Formula; Space group; Theory; Result
Nb2RuZn3; P63/mmc; DFT (r2SCAN); "partial DOS of Nb 4d states at EF per eV and Nb atom 1.07; partial DOS of Ru 4d states at EF per eV and Ru atom 1.06; partial DOS of Zn 3d states at EF per eV and Zn atom 0.025"
La6IrGe2; P-62m; DFT (r2SCAN); "partial DOS of La 5d states at EF per eV and La atom 1.31; partial DOS of La 4f states at EF per eV and La atom 0.16; partial DOS of Ir 5d states at EF per eV and Ir atom 0.48; partial DOS of Ge 4s states at EF per eV and Ge atom 0.030; partial DOS of Ge 4p states at EF per eV and Ge atom 0.27"
BaMg₂Zn₂; I4/mmm; DFT (r2SCAN); "partial DOS of Ba 5d states at EF per eV and Ba atom 1.23; partial DOS of Zn 3d states at EF per eV and Zn atom 0.005"
ordered Hf₀.₅Ti₀.₅Nb₇; Cmmm; DFT (r2SCAN); "partial DOS of Hf 5d states at EF per eV and Hf atom 1.16; partial DOS of Ti 3d states at EF per eV and Ti atom 1.74; partial DOS of Nb 4d states at EF per eV and Nb atom 1.21"
In₂Ga₄Sn₃; C2/m; DFT (r2SCAN); "partial DOS of In 5s states at EF per eV and In atom 0.12; partial DOS of In 5p states at EF per eV and In atom 0.26; partial DOS of Ga 4s states at EF per eV and Ga atom 0.073; partial DOS of Ga 4p states at EF per eV and Ga atom 0.32; partial DOS of Sn 5s states at EF per eV and Sn atom 0.074; partial DOS of Sn 5p states at EF per eV and Sn atom 0.40"
Li₁₅Nb₁₆O₄₈; R3; DFT (r2SCAN); "partial DOS of Nb 4d states at EF per eV and Nb atom 0.014; partial DOS of O 2p states at EF per eV and O atom 0.33"
CrFe2Zn; Cmmm; DFT (r2SCAN); "partial DOS of Cr 3d states at EF per eV and Cr atom 0.93; partial DOS of Fe 3d states at EF per eV and Fe atom 0.58; partial DOS of Zn 3d states at EF per eV and Zn atom 0.012"
Ba₂CaLaS₄; P2/m; r2SCAN+rVV10; "partial DOS of Ba 5d states at EF per eV and Ba atom 0.46; partial DOS of Ca 3d states at EF per eV and Ca atom 0.16; partial DOS of La 5d states at EF per eV and La atom 0.63; partial DOS of La 4f states at EF per eV and La atom 0.082; partial DOS of S 3p states at EF per eV and S atom 0.029"
HfCoPd2; P4/mmm; DFT (r2SCAN); "partial DOS of Hf 5d states at EF per eV and Hf atom 0.17; partial DOS of Co 3d states at EF per eV and Co atom 0.66; partial DOS of Pd 4d states at EF per eV and Pd atom 0.13"
Eu6AsO12; R-3; DFT (r2SCAN); "partial DOS of Eu 5d states at EF per eV and Eu atom 0.027; partial DOS of Eu 4f states at EF per eV and Eu atom 1.08; partial DOS of As 4s states at EF per eV and As atom 0.004; partial DOS of As 4p states at EF per eV and As atom 0.006; partial DOS of O 2p states at EF per eV and O atom 0.25"
NaMnFeS₃; P2₁/m; DFT (r2SCAN); "partial DOS of Mn 3d states at EF per eV and Mn atom 0.37; partial DOS of Fe 3d states at EF per eV and Fe atom 0.17; partial DOS of S 3p states at EF per eV and S atom 0.20"
Sc2Rh4Ir2B; I4/mmm; DFT (r2SCAN); "partial DOS of Sc 3d states at EF per eV and Sc atom 0.24; partial DOS of Rh 4d states at EF per eV and Rh atom 0.51; partial DOS of Ir 5d states at EF per eV and Ir atom 0.52; partial DOS of B 2p states at EF per eV and B atom 0.13"
V₈C₃N₂; C2/m; DFT (r2SCAN); "partial DOS of V 3d states at EF per eV and V atom 1.00; partial DOS of C 2p states at EF per eV and C atom 0.060; partial DOS of N 2p states at EF per eV and N atom 0.065"
Ba₂NiSi₃; P6̄2m; DFT (r2SCAN); "partial DOS of Ba 5d states at EF per eV and Ba atom 0.57; partial DOS of Ni 3d states at EF per eV and Ni atom 0.35; partial DOS of Si 3p states at EF per eV and Si atom 0.30"
Mn₃NiAs₄; P2/m; DFT (r2SCAN); "partial DOS of Mn 3d states at EF per eV and Mn atom 0.61; partial DOS of Ni 3d states at EF per eV and Ni atom 0.84; partial DOS of As 4s states at EF per eV and As atom 0.056; partial DOS of As 4p states at EF per eV and As atom 0.40"
TiTaMnCo; P4mm; DFT (r2SCAN); "partial DOS of Ti 3d states at EF per eV and Ti atom 0.64; partial DOS of Ta 5d states at EF per eV and Ta atom 0.58; partial DOS of Mn 3d states at EF per eV and Mn atom 0.41; partial DOS of Co 3d states at EF per eV and Co atom 0.32"